Calculated properties

## first intermediate in the aqueous cleavage of the Si-Sb bond of Si(OH)3-SbH2 (a cluster model of antimony-doped silicon) by HF, 3 further explicit waters, etchant at 1 mol/L, associative path; at this point: adduct
ωB97M-V/SMD//B3LYP-D4 results
Si-Sb Wiberg bond order (bond to the leaving group): 0.86
net atomic charge of the silicon centre from intrinsic atomic orbitals: 1.56 e
charge of the departing Sb atom in the intrinsic atomic orbital basis: 0.06 e
Wiberg bond index (WBI) for the new Si-F bond: 0.46